First-principles data

With DFT (PBEsol), we obtain for a neutral O interstitial in Al3InSb4 [P-43m] (32-atom cell) a largest shift of a host atom of 0.572 Å. With DFT (PBE), we obtain for a neutral oxygen monovacancy (site 1 of 6) in Hf3ZrO8 [Amm2] (simulation box of 24 atoms) a largest shift of a host atom of 0.099 Å. Calculations on a neutral hydrogen interstitial in GeSi2N4 [P21/m] (simulation box of 28 atoms) with DFT-LDA yield a largest shift of a host atom of 0.688 Å. Calculations on a neutral H interstitial in PtZn2 [Fm-3m] (24-atom cell) with DFT (PBE) yield a largest shift of a host atom of 0.358 Å. Calculations on a neutral hydrogen interstitial in ZnSiN2 (zinc silicon nitride) [R3m] (simulation box of 28 atoms) with PBE+D3(BJ) yield a largest shift of a host atom of 0.240 Å. Calculations on a neutral oxygen interstitial in face-centered cubic gold (simulation box of 27 atoms) with DFT (PBEsol) yield a largest shift of a host atom of 0.288 Å. Calculations on a neutral In interstitial in spinel CdIn2O4 [Fd-3m] (28-atom cell) with DFT (PBE) yield a largest shift of a host atom of 1.567 Å. With DFT (PBEsol), we obtain for a neutral oxygen interstitial in fcc copper (simulation box of 27 atoms) a largest shift of a host atom of 0.159 Å. With r2SCAN meta-GGA, we obtain for a neutral oxygen monovacancy (site 9 of 10) in kyanite (Al2SiO5) (simulation box of 32 atoms) a largest shift of a host atom of 0.210 Å. With PBE+D3(BJ), we obtain for a neutral C interstitial in beta-TiCl3 [P63/mcm] (24-atom cell) a largest shift of a host atom of 0.935 Å. With r2SCAN meta-GGA, we obtain for a neutral oxygen monovacancy (4-fold site) in orthorhombic barium metaplumbate (simulation box of 30 atoms) a largest shift of a host atom of 0.436 Å. Calculations on a neutral native sulfur interstitial in Cd2Zn2SSe3 [Pm] (simulation box of 32 atoms) with r2SCAN meta-GGA yield a largest shift of a host atom of 1.143 Å.